Simulation summary

formula & space group & case & theory & remark & result \\
\hline
silanol-terminated SiO2 (α-cristobalite, (101) face) with 4.9 single ≡Si–OH sites per nm² & - & N atom (in C2H9N2Si; bonded to 2 H and Si; accepting an H bond from O, donating an H bond to O) of the adsorbed product of the step O-SiH(NMe2)2* + NH3 → O-SiH(NH2)(NMe2)* + HNMe2 (earlier: SiH(NMe2)3 binds at O-H and loses NMe2 as HNMe2), surface coverage 0.61 nm⁻² & PBEsol ΔSCF on r²SCAN+rVV10 geometries & its lab check passed, but had no case like this; the product may have lower forms & BE(N 1s) relative to E_vac of the surface prior to adsorption (single-line experimental calibration) 404.83 eV \\
germanium & - & vacancy-oxygen pair (V_Ge–O_i), total magnetic moment 0 μB for q = 0 and 1 μB for q = -1 & HISS & from an extrapolated curve; such barriers missed their lab check, and real ones can be far lower & Eb,p (classical, CC diagram, q = -1 before capture) 0.27 eV \\
4H-silicon carbide & P63mc & phosphorus-carbon pair (P_C–C_i), k-type C site, M = 1 μB (q = +2), M = 0 μB (q = +1), metastable structure at q = +1 & HSE06 + one-dimensional multiphonon theory & the pair isn't bound at some charges; such values missed their lab check badly, and real capture can be far faster & hole capture cross section by direct multiphonon emission at 300 K for the defect in charge state +1 4.7e-19 cm²; hole capture cross section by direct multiphonon emission at 150 K for the defect in charge state +1 5.1e-20 cm²; hole capture cross section by direct multiphonon emission at 450 K for the defect in charge state +1 1.6e-18 cm²; hole trapping coefficient at 300 K via direct multiphonon emission, trap charge state +1 prior to capture 4.3e-12 cm³/s; activation energy of the hole capture cross section near 300 K for charge state +1 0.08 eV \\
hydroxylated (001) face of monoclinic-phase ZrO2 bearing 7.5 bridging OH groups per square nanometer & - & surface O atom (bonded to 2 Zr, and to Al of the adsorbate; 0.7 Å below the adsorbate-free surface's top heavy atom) beside the adsorbed product of the step O-H* + AlMe2(OiPr) → O-AlMe(OiPr)* + CH4, surface coverage 0.93 nm⁻² & PBEsol ΔSCF on r²SCAN+rVV10 geometries & its lab check passed, but had no case like this; the product may have lower forms & BE(O 1s) relative to E_vac of the surface prior to adsorption (single-line experimental calibration) 535.02 eV; O 1s chemical shift referenced to the substrate's own O 1s line -0.11 eV \\
amorphous In-Ga mixed oxide with a molar In-to-Ga ratio of 3:1 & - & O atom (bonded to 4 In; 2.83 Å from the defect) at an O vacancy holding one H (charge +1; as H on metal; the missing O was bonded to 4 In; nearest metals In at 2.2 Å, In at 2.3 Å, In at 2.3 Å, In at 2.4 Å and In at 3.6 Å) & HSE06 on r²SCAN geometries & such values missed their lab check; a learned potential made the glass & ¹⁷O quadrupolar coupling constant C_Q -2.08 MHz \\
amorphous Ga-Zn mixed oxide with a molar Ga-to-Zn ratio of 2:1 & - & O atom (bonded to 1 Ga and 3 Zn at 1.92 to 2.16 Å), pristine structure from quench run 4 & LAK on r²SCAN geometries & such values missed their lab check; a learned potential made the glass; the sign means little, as η is near 1 & ¹⁷O quadrupolar coupling constant C_Q -1.41 MHz \\
O-transfer step from adsorbed CHC(O)CCHCO to the Ir(100) surface, CHC(O)CCHCO* → CHC(O)CCHC* + O* & - & - & harmonic transition-state theory on r²SCAN+rVV10//rev-vdW-DF2 & the same calculation in rev-vdW-DF2 missed its lab check on barriers & lg(k_fwd/s⁻¹) at 200 °C 1.0; lg(k_fwd/s⁻¹) at 300 °C 3.0; lg(k_fwd/s⁻¹) at 400 °C 4.3; log₁₀(k_−1/s⁻¹), reverse step, per site with θ = 1 for each reacting adsorbate, T = 300 °C 3.3 \\
CH3CH(CH3)OH* → CH3C(CH3)OH* + H* on ethylbenzene-precovered Ru(0001) (1.3 molecules/nm²) & - & 1.59 nm² cell, PhEt: ethylbenzene & harmonic transition-state theory on RPBE//rev-vdW-DF2 & any barrier to entering the layer is left out; may be too fast, as any rise to the separated fragments isn't counted & log10 of the reactive sticking coefficient at 300 °C, neglecting site blocking by the layer -14.8 \\